Task: estimate the rev-vdW-DF2 with spin-orbit coupling result for a bilayer of GaSe-type Ga2SSe (Se-Ga-Ga-S from the bottom) on GaS in AbbA CbbC stacking (site order bottom to top, uppercase = anion, coherently strained layers) (remark: not checked against measurements).
Answer: valence band maximum relative to the vacuum above (at 0.17 of the way from Γ to K) -6.162 eV, share of the valence band maximum on layer 1 from the bottom 36 %, share of the valence band maximum on layer 2 from the bottom 64 %, conduction band minimum relative to the vacuum above (at Γ) -4.459 eV, share of the conduction band minimum on layer 1 from the bottom 84 % and share of the conduction band minimum on layer 2 from the bottom 16 %

Q: What does rev-vdW-DF2 give for a bilayer of GaSe-type GaInS2 (S-Ga-In-S from the bottom) on GaSe in AbbA CbbC stacking (site order bottom to top, uppercase = anion, coherently strained layers) (remark: not checked against measurements)?
A: The valence band maximum relative to the vacuum above is -6.164 eV and the conduction band minimum relative to the vacuum above is -4.961 eV.

Q: What does rev-vdW-DF2 with spin-orbit coupling give for the bilayer with PtSe2 below and PtSSe above, AbC BaC stacking, PtSSe layered Se-Pt-S from the bottom (site order bottom to top, uppercase = anion, coherently strained layers) (remark: not checked against measurements)?
A: The valence band maximum relative to the vacuum above (at 0.24 of the way from Γ to K) is -6.027 eV, the share of the valence band maximum on layer 1 from the bottom is 55 %, the share of the valence band maximum on layer 2 from the bottom is 45 %, the conduction band minimum relative to the vacuum above (at 0.50 of the way from Γ to M) is -5.414 eV, the share of the conduction band minimum on layer 1 from the bottom is 59 % and the share of the conduction band minimum on layer 2 from the bottom is 41 %.

Task: estimate the rev-vdW-DF2 result for an antiparallel bilayer of H-WTe2 on HfS2 in AbC AcA stacking (sites lettered from the bottom, anions in capitals, strained to a common lattice) (remark: not checked against measurements; rough, as the gap is nearly or fully closed).
Answer: valence band maximum relative to the vacuum above -4.961 eV and conduction band minimum relative to the vacuum above -4.977 eV

Q: What does rev-vdW-DF2 give for AP-AlS/HfS2 with GaSe-type AlS above HfS2, AbC BaaB stacking (site order bottom to top, uppercase = anion, coherently strained layers) (remark: not checked against measurements)?
A: The valence band maximum relative to the vacuum above is -6.307 eV and the conduction band minimum relative to the vacuum above is -5.377 eV.

Q: What does optB86b-vdW give for a vertically stacked bilayer of ZrSSe over ZrS2 (ZrSSe ordered Se-Zr-S from below) in AbC BcA stacking (site order bottom to top, uppercase = anion, coherently strained layers) (remark: not checked against measurements)?
A: The valence band maximum relative to the vacuum above is -5.885 eV and the conduction band minimum relative to the vacuum above is -5.447 eV.

Q: What does PBEsol with spin-orbit coupling give for monolayer α-In2Se3-type Al2SSe2 whose planes run S, Al, Se, Al, Se from the bottom (reversed form (fourfold metal above) on the polar form's lattice, polar form being the one with its fourfold metal below) (remark: not checked against measurements)?
A: The valence band maximum relative to the vacuum above (at Γ) is -4.664 eV and the conduction band minimum relative to the vacuum above (at M) is -3.052 eV.

Task: estimate the r2SCAN+rVV10 result for ML ZrS2 atop polar ML CuBiP2S6 (√3×√3 ZrS2 on the Cu side of the 1×1 polar layer, rotated 30°, polar layer strained to match and polarized toward the interface) (remark: not checked against measurements).
Answer: valence band maximum relative to the vacuum above (at 0.47 of the way from Γ to M in the supercell's folded zone) -6.137 eV, share of the valence band maximum on layer 1 from the bottom 99 %, share of the valence band maximum on layer 2 from the bottom 1 %, conduction band minimum relative to the vacuum above (at M in the supercell's folded zone) -5.296 eV, share of the conduction band minimum on layer 1 from the bottom 2 % and share of the conduction band minimum on layer 2 from the bottom 98 %

Q: What does DFT (LDA) give for the AbA–BcB stacking of bilayer WSSe with its Se-W-S sheets in Se-to-Se contact (compressive normal stress of 8 GPa across the layers, letters run bottom to top, capital letters denote anions) (remark: not checked against measurements)?
A: The valence band maximum relative to the vacuum above is -5.571 eV and the conduction band minimum relative to the vacuum above is -4.520 eV.

Q: What does rev-vdW-DF2 give for a bilayer of GaSe-type Ga2SSe (Se-Ga-Ga-S from the bottom) on GaSe in AbbA CbbC stacking (sites lettered from the bottom, anions in capitals, strained to a common lattice) (remark: not checked against measurements)?
A: The valence band maximum relative to the vacuum above is -5.974 eV and the conduction band minimum relative to the vacuum above is -4.510 eV.

Q: What does HSE06 on r2SCAN+rVV10 geometries give for a bilayer of BiTeCl (Cl-Bi-Te from the bottom) on BiTeCl (Te-Bi-Cl from the bottom) in AbC BcA stacking (atomic planes listed from the bottom, A/B/C for anions and a/b/c for cations) (remark: not checked against measurements)?
A: The valence band maximum relative to the vacuum above (at 0.20 of the way from Γ to K) is -6.285 eV, the share of the valence band maximum on layer 1 from the bottom is 50 %, the share of the valence band maximum on layer 2 from the bottom is 50 %, the conduction band minimum relative to the vacuum above (at Γ) is -3.924 eV, the share of the conduction band minimum on layer 1 from the bottom is 50 % and the share of the conduction band minimum on layer 2 from the bottom is 50 %.

Q: What does DFT-r2SCAN give for an ordered monolayer of NbOI2-type NbOClBr with alternating Cl and Br bridges whose metals pair up across Cl (relaxed from a polar initial structure) (remark: not checked against measurements)?
A: The valence band maximum relative to the vacuum above is -6.211 eV and the conduction band minimum relative to the vacuum above is -5.091 eV.